DFT results

When a pair made of substitutional Ga on the Ti site and a missing O atom in rutile (titanium dioxide) (charge 0, spin 1/2, about C1 symmetry, nucleus: Ti with 6 O at 1.84 to 2.06 Å, 2.82 Å from the atom with the most spin) is calculated with PBEsol on HSE06 geometries (remark: not checked against measurements; the defect's images may have set the spin's place), the ⁴⁷Ti quadrupolar coupling constant is 21.6 MHz.

We ran r²SCAN on HSE06 geometries on Tc on Ti's site in tetragonal SrTiO3 [I4/mcm] (charge -1, spin 1, about C2h symmetry, nucleus: Ti with 6 O at 1.92 to 1.99 Å, 3.9 Å from the atom with the most spin, mean of 2 alike) (remark: not checked against measurements; some of the distortion may be the host's own; the sign means little, as η is near 1) and found that its ⁴⁷Ti quadrupolar coupling constant is 1.92 MHz.